DFT results

compound; case; theory; share of the assigned vibration in the band [%]
AlN(10-10) with 1 ML NH2 atop surface Al and 1 ML H atop surface N (one per site); "band of the rock of NH2 bonded to Al (mixed with the wag of NH2 bonded to Al and Hf; the higher in wavenumber of 2 such; 2 modes per cell) at the reacting site before the step N-H* + N-Hf(NH2)3* → (N)2Hf(NH2)2* + NH3 (earlier: HfCl4 binds at N-H and loses Cl as HCl, then NH3 replaces the grafted group's Cl with NH2, releasing HCl (three times)), simulation cell of 0.9 nm²"; r2SCAN+rVV10; 41